BaPt2In2 [C2/c] by r2SCAN -> 5p orbital population per In atom (occupied states) 2.1, normalized first moment of the occupied In 5p projected density of states about EF -3.03 eV
ZrTi2PdN [P4/mmm] by r2SCAN -> 2p orbital population per N atom (occupied states) 4.1, normalized first moment of the occupied N 2p projected density of states about EF -5.36 eV
LaPtO3 [P21/m] by r2SCAN -> 2p orbital population per O atom (occupied states) 4.8, normalized first moment of the occupied O 2p projected density of states about EF -3.43 eV
TiVMn [Imma] by r2SCAN -> 3d orbital population per Ti atom (occupied states) 2.9, normalized first moment of the occupied Ti 3d projected density of states about EF -1.38 eV, 3d orbital population per V atom (occupied states) 4.0, normalized first moment of the occupied V 3d projected density of states about EF -1.73 eV, 3d orbital population per Mn atom (occupied states) 5.8, normalized first moment of the occupied Mn 3d projected density of states about EF -2.20 eV
La2Pt3Ga [Fmmm] by r2SCAN -> 5d orbital population per La atom (occupied states) 2.0, normalized first moment of the occupied La 5d projected density of states about EF -2.89 eV, 4f orbital population per La atom (occupied states) 0.2, normalized first moment of the occupied La 4f projected density of states about EF -2.26 eV, 5d orbital population per Pt atom (occupied states) 9.0, normalized first moment of the occupied Pt 5d projected density of states about EF -3.28 eV
Pd5Pt [Cmmm] by r2SCAN -> 4d orbital population per Pd atom (occupied states) 9.2, normalized first moment of the occupied Pd 4d projected density of states about EF -2.67 eV, 5d orbital population per Pt atom (occupied states) 8.9, normalized first moment of the occupied Pt 5d projected density of states about EF -2.99 eV
MnTeO4 [Cmmm] by r2SCAN+U -> 2p orbital population per O atom (occupied states) 5.0, normalized first moment of the occupied O 2p projected density of states about EF -4.77 eV
HfPd6Pt [P4/mmm] by r2SCAN -> 5d orbital population per Hf atom (occupied states) 2.6, normalized first moment of the occupied Hf 5d projected density of states about EF -3.20 eV, 4d orbital population per Pd atom (occupied states) 9.3, normalized first moment of the occupied Pd 4d projected density of states about EF -2.78 eV, 5d orbital population per Pt atom (occupied states) 9.0, normalized first moment of the occupied Pt 5d projected density of states about EF -2.54 eV
Sc9In2Al [P4/mmm] by r2SCAN -> 3d orbital population per Sc atom (occupied states) 1.8, normalized first moment of the occupied Sc 3d projected density of states about EF -1.07 eV, 5s orbital population per In atom (occupied states) 1.2, normalized first moment of the occupied In 5s projected density of states about EF -5.91 eV, 5p orbital population per In atom (occupied states) 2.9, normalized first moment of the occupied In 5p projected density of states about EF -1.93 eV
K4Er(P3O9)2Cl·3H2O [P63/m] by r2SCAN -> 3p orbital population per K atom (occupied states) 6.0, occupied K 3p band centre relative to the VBM -10.98 eV, 5d orbital population per Er atom (occupied states) 1.1, occupied Er 5d band centre relative to the VBM -3.93 eV, 1s orbital population per H atom (occupied states) 0.4, occupied H 1s band centre relative to the VBM -6.76 eV
LaPtGe3 [P2/m] by r2SCAN -> 4s orbital population per Ge atom (occupied states) 1.4, normalized first moment of the occupied Ge 4s projected density of states about EF -8.82 eV, 4p orbital population per Ge atom (occupied states) 2.7, normalized first moment of the occupied Ge 4p projected density of states about EF -3.41 eV
FrCuInF6 [Imma] by r2SCAN -> 3d orbital population per Cu atom (occupied states) 9.1, occupied Cu 3d band centre relative to the VBM -2.13 eV, 5s orbital population per In atom (occupied states) 0.4, occupied In 5s band centre relative to the VBM -6.93 eV, 5p orbital population per In atom (occupied states) 0.5, occupied In 5p band centre relative to the VBM -5.37 eV
Na4PdU3N8 [C2/m] by r2SCAN -> 2p orbital population per N atom (occupied states) 3.8, occupied N 2p band centre relative to the VBM -2.72 eV
K3Cd2PdF9 [P-3m1] by r2SCAN -> 3p orbital population per K atom (occupied states) 6.0, occupied K 3p band centre relative to the VBM -12.57 eV, 4d orbital population per Cd atom (occupied states) 9.9, occupied Cd 4d band centre relative to the VBM -6.55 eV, 4d orbital population per Pd atom (occupied states) 8.3, occupied Pd 4d band centre relative to the VBM -1.78 eV
Ba2CaCu2 [P4/mbm] by r2SCAN -> 5p orbital population per Ba atom (occupied states) 6.0, normalized first moment of the occupied Ba 5p projected density of states about EF -14.19 eV, 3d orbital population per Cu atom (occupied states) 9.9, normalized first moment of the occupied Cu 3d projected density of states about EF -2.82 eV
C16H18Cl2N2Pd [P-1] by r2SCAN+rVV10 -> 2p orbital population per N atom (occupied states) 3.4, occupied N 2p band centre relative to the VBM -5.12 eV, 1s orbital population per H atom (occupied states) 0.7, occupied H 1s band centre relative to the VBM -5.20 eV, 4d orbital population per Pd atom (occupied states) 8.7, occupied Pd 4d band centre relative to the VBM -1.51 eV